Calculated properties

Q: What does HSE03 give for MoZrSeTe3 in P3m1, trigonal?
A: The density of states within about 0.4 eV of the Fermi level is 0.246 states/eV per atom.

Q: What does r2SCAN+SOC give for LuYO3(10-11) surface in R-3, rhombohedral (9.3 Å film)?
A: The ionization potential is 4.82 eV.

Task: estimate the optB88-vdW result for Pd3S2(10-11) surface in R32, rhombohedral (4.4 Å film).
Answer: work function 4.95 eV

Q: What does SevenNet-0 (machine-learned potential) give for NiAg3Cu2Al8 in Pm (remark: doubtful: it relaxed to a cell whose proportions differ from the given one's by over 8%)?
A: The transverse speed of sound in a polycrystal is 1.451 km/s and the elastic Debye temperature is 195.6 K.

Q: What does HSE06 give for the (010) surface of LaYNiCu in Amm2 (7.5 Å film)?
A: The work function is 2.95 eV.

Task: estimate the r2SCAN result for V3PdN in R-3m.
Answer: density of states within about 0.4 eV of the Fermi level 0.946 states/eV per atom

Q: What does AM05 give for a neutral Ca vacancy (6-fold site) in Ca3Zn in Cmcm (24-atom cell)?
A: The density of states within about 0.4 eV of the Fermi level is 1.087 states/eV per atom.

Q: What does r2SCAN give for a neutral chromium antisite on the palladium site (Cr_Pd) (site 3 of 4) in Pd9Cr2Sc in P4/mmm, tetragonal (48-atom cell) (remark: not the ground state)?
A: The mean outward shift of the defect site's first shell of neighbours is -0.008 Å and the largest shift of a host atom is 0.093 Å.